Computed values

GaTe in C2/m, #12 by r2SCAN+rVV10 => electron m* (∥ b) 0.17 mₑ, effective electron mass along c* 0.31 mₑ, electron effective mass along a 0.72 mₑ
Ta4WMo5 in P4/mmm by DFT (r2SCAN) => n(Ta 5d) per atom summed over filled states 3.9, Ta 5d-band center vs. E$_{F}$ (occupied states) -2.14 eV, n(W 5d) per atom summed over filled states 4.8, W 5d-band center vs. E$_{F}$ (occupied states) -2.67 eV, n(Mo 4d) per atom summed over filled states 5.3, Mo 4d-band center vs. E$_{F}$ (occupied states) -2.17 eV
Mn$_{2}$C in Pnnm, #58 by DFT (r2SCAN) => volume-normalised absorption cross-section of a small spherical particle in water over 400–700 nm 14 μm²/μm³, volume-normalised absorption cross-section of a small spherical particle in water over 700–1350 nm 5.7 μm²/μm³
K2MnH9 in P-62m by DFT (r2SCAN) => electron effective mass 3.30 mₑ
MnInB$_{2}$O$_{6}$ in P$\bar{1}$, #2 by r2SCAN+U => single-crystal elastic constant C11 394 GPa, single-crystal elastic constant C12 134 GPa, single-crystal elastic constant C13 113 GPa, single-crystal elastic constant C22 291 GPa, single-crystal elastic constant C23 97.1 GPa, single-crystal elastic constant C33 204 GPa
Ga$_{3}$Zn$_{4}$Ba$_{2}$Ge in P$\bar{4}$m2, #115 by DFT (r2SCAN) => mean Bader atomic volume of barium 26.0 Å^3, mean Bader atomic volume of zinc 19.0 Å^3, mean Bader atomic volume of gallium 22.3 Å^3, mean Bader atomic volume of germanium 24.2 Å^3
LaY3N4 in P2/c by hybrid DFT (HSE06) => calculated VBM–CBM gap 1.09 eV
AuAlCr4S8 in F-43m by DFT (r2SCAN) => energy separation to the next valence band of the same spin 0.00 eV
Mn$_{2}$RaO$_{3}$ in Immm, #71 by hybrid DFT (HSE06) => magnitude of the largest Mn magnetic moment within atomic spheres 4.07 μB
Al$_{3}$CoHf$_{2}$ in P6$_{3}$/mmc, #194 by DFT (r2SCAN) => mean net atomic charge of Hf from Bader analysis 1.08 e, mean net atomic charge of Co from Bader analysis -2.33 e, mean net atomic charge of Al from Bader analysis 0.06 e
USr$_{2}$Rb$_{3}$Se$_{6}$ in C2/m, #12 by r2SCAN+rVV10 => d$_{NN}$(U–Se) 2.79 angstrom, d$_{NN}$(Sr–Se) 3.10 angstrom, d$_{NN}$(Rb–Se) 3.37 angstrom
C$_{18}$H$_{20}$Br$_{2}$N$_{4}$O$_{6}$ in P$\bar{1}$, #2 by hybrid DFT (HSE06) => calculated VBM–CBM gap 4.18 eV
CaRuB4 in Cmmm by DFT (r2SCAN) => formation energy -0.44 eV/atom
BiPd$_{8}$Mg$_{2}$ in C2/m, #12 by DFT (r2SCAN) => interband imaginary permittivity ε″ at 3 eV 10, interband imaginary permittivity ε″ at 5 eV 6.0
anti-K2NiF4-type Bi$_{2}$Ca$_{4}$O by DFT (r2SCAN) => band gap E$_{g}$ neglecting spin-orbit coupling (r2SCAN) 1.17 eV
ZnTlCsBr$_{4}$ in P2$_{1}$/m, #11 by hybrid DFT (HSE06) => calculated direct band gap 4.52 eV, calculated E$_{g}$ (with SOC) 4.09 eV, calculated min. direct gap (incl. SOC) 4.16 eV